{"formula": "GeRhTe3", "case": "neutral Rh-on-Te antisite in a sheet, 30-atom cell", "xc": "r2SCAN", "height between the outermost atoms [Å]": 3.319, "mean outward shift of the defect site's first shell of neighbours [Å]": -0.067, "largest shift of a host atom [Å]": 0.298}
{"formula": "AlOCl", "case": "neutral Al monovacancy in a sheet, 24-atom cell", "xc": "r2SCAN", "height between the outermost atoms [Å]": 5.676, "mean outward shift of the defect site's first shell of neighbours [Å]": 0.131, "largest shift of a host atom [Å]": 1.030}